With HSE06, we obtain for a Si vacancy near the interface of SiO2 on the polar faces of 4H-SiC (0.7 Å into the 4H-SiC from interface 1, the Si face, (0001), of 4H-SiC against SiO2, at a site bonded to 3 C + 1 O) (remark: one site in one model; a metastable level; includes a wider rearrangement of the stack; its rebonding leaves an atom further out short of a bond; not converged with the cell's size; a broken-symmetry spin state; this method missed its lab check; includes rebonding) a vertical transition level for charge -2 to -1 above the VBM of 4H-SiC of 1.46 eV, an E_relax after vertical transition (-2 → -1) of 0.60 eV and an offset ΔQ of the potential energy minima in the configuration coordinate diagram, -1/-2 of 15.7 amu^½ Å.